Calculated properties

* zinc aluminum selenide (Zn3Al2Se6) (C2, No. 5): r²SCAN+rVV10 flatness of the equilibrium shape 1.14
* C1 Co2 Ge2 La2 (C2/m, No. 12): DFT (r2SCAN) largest atomic moment 0.80 μB, magnetisation 0.00 T, size of the spin polarisation at Fermi level 0.00 %, lead of parallel spins over the best other order -29 meV per magnetic atom
* gallium aluminum phosphide (GaAlP2) (P-4m2, No. 115), (112) slab: the study of adsorption in HSE06+D4 (starting from r²SCAN's structures) adsorption energy of CO by HSE06+D4 -0.72 eV
* barium niobium nitride (Ba2NbN3) (C2/c, No. 15), (010) slab: r²SCAN+rVV10 ionization potential 2.3 eV
* copper cadmium gallium telluride (CuCd2GaTe4) (I-42m, No. 121): r²SCAN+rVV10 share of the equilibrium shape on {001} 1.4 %
* orthorhombic lanthanum lutetium oxide: DFT (r2SCAN) net moment 0.0 μB per atom
* Ca-Y-Pt compound Ca3YPt4 (I4/mmm, No. 139): DFT (r2SCAN) net moment 0.0 μB per atom
* rock-salt potassium iodide: DFT (r2SCAN) density 3.09 g/cm³, energy above competing phases -274 meV/atom, cohesive energy 2.76 eV/atom [experiment: density = 3.13 g/cm³ (cubic, specific gravity), cohesive energy = 125.1 kcal/mol]
* Sr-Cd-Al compound SrCdAl3 (I-4m2, No. 119): DFT (r2SCAN) energy of the cheapest swap of two unlike atoms -0.03 eV
* antiperovskite La3InO: r²SCAN+rVV10 computed band gap 0.0 eV [experiment: band gap = 0 eV (perovskite, a metal, no gap)]
* B8 Bi1 F32 Ga7 (I-42m, No. 121): DFT (r2SCAN) (remark: the magnetic order is undecided) largest atomic moment 0.60 μB, magnetisation 0.03 T
* As1 B1 Ba3 O3 (P6_3/mmc, No. 194), (11-24) slab: DFT (r2SCAN) surface energy 0.7 J/m²